{"compound": "α-Al2O3", "system": "C substitutional on O (CO), charge -1, spin 1/2, about C2 symmetry, nucleus: Al with 1 C at 1.88 Å and 5 O at 1.88 to 2.06 Å, 1.88 Å from the atom with the most spin, mean of 2 alike", "method": "DD-PBE0 on HSE06 geometries", "remark": "the isotropic part lacks core polarization", "isotropic hyperfine parameter a for ²⁷Al [MHz]": -12.6, "²⁷Al anisotropic hyperfine constant b (A∥ = a + 2b) [MHz]": 3.68}
{"compound": "wurtzite AlN", "space_group": "#186", "system": "N on the Al site (NAl), charge -1, spin 1/2, about Cs symmetry, nucleus: Al with 4 N at 1.87 to 2.06 Å, 3.12 Å from the atom with the most spin, mean of 2 alike", "method": "PBEsol on HSE06 geometries", "remark": "the isotropic part lacks core polarization", "isotropic hyperfine parameter a for ²⁷Al [MHz]": 32.9, "²⁷Al anisotropic hyperfine constant b (A∥ = a + 2b) [MHz]": 2.73}